Computed values

PbSiP2 (R3m) was studied in rev-vdW-DF2, where its cell volume per atom equals 26.2 A^3/atom.
Within PBE, Cs2ZrF4Br2 (P4/mmm) is found to have a cell volume per atom of 28.0 A^3/atom.